Simulation summary

According to HISS, a silicon dangling bond back-bonded to one silicon and two germanium atoms near the interface of HfO2/SiO2 on Si0.75Ge0.25(001) biaxially strained to match silicon (0.6 Å into the Si0.75Ge0.25 from interface 4, the lower (001) face of Si0.75Ge0.25 against SiO2, total charge -1, reaction: Si-H → H in one of that atom's back bonds) (remark: one path at one site in one model; the bonds that change differ from those named; the same calculation in HSE06 missed its lab check) has an energy of the final state relative to the neutral passivated site alone and an electron at the conduction edge of Si0.75Ge0.25 of 1.81 eV.